Calculated properties

V3As2 (space group P4/m), (100) surface, ending in As over V (out of VAs) and V and, on the other side, ending in As (out of VAs) over V, V, As, 2 V, As, V, V, As, VAs and V by DFT-r2SCAN -> mean surface excess energy per unit area 1.41 J m-2, mean direction-averaged surface stress (tensile positive) 1.2 N/m
cristobalite-like BPO4, Ge_B by DFT-HSE06 -> ε(+/0) − Ev 5.48 eV, Ec − ε(+/0) 4.04 eV, ε(0/-) − Ev 5.53 eV, Ec − ε(0/-) 3.99 eV